Calculated properties

Task: estimate the HSE06 result for In2Se3 (P6_3mc).
Answer: theoretical VBM–CBM gap 0.66 eV
As measured, In2Se3 (phase not stated) has a band gap of 1.3 eV (indirect, bulk).

Q: What does r2SCAN+U give for MnScAsO6 (P312)?
A: The theoretical VBM–CBM gap is 2.74 eV.

Task: estimate the G0W0 with spin-orbit coupling result for ScAgSe2 (R3m).
Answer: theoretical VBM–CBM gap 1.90 eV

Task: estimate the r2SCAN result for Sc4Si3Se (Cmcm).
Answer: theoretical VBM–CBM gap 0.00 eV

Q: What does HSE06 with spin-orbit coupling give for CuRb5As2 (P6_3/mmc)?
A: The theoretical VBM–CBM gap is 0.68 eV.

Task: estimate the HSE06 result for As2TeS2 (P21/c).
Answer: theoretical VBM–CBM gap 2.02 eV

Q: What does HSEsol give for SnAlPO6 (P312)?
A: The theoretical VBM–CBM gap is 4.60 eV.

Task: estimate the HSE06 result for AlHgRbSe3 (P2_1/c).
Answer: theoretical VBM–CBM gap 3.05 eV

Task: estimate the HSE06 result for Pr2O2S (P-3m1) (remark: 4f levels left out).
Answer: theoretical VBM–CBM gap 3.94 eV

Q: What does HSE06 give for Zr6CBr12 (R-3)?
A: The theoretical VBM–CBM gap is 0.82 eV.

Q: What does r2SCAN give for Ga2Ni2CoGe (Cmmm)?
A: The theoretical VBM–CBM gap is 0.00 eV.

Q: What does HSE06 give for Mg3KGeAs (P4/nmm)?
A: The theoretical VBM–CBM gap is 1.18 eV.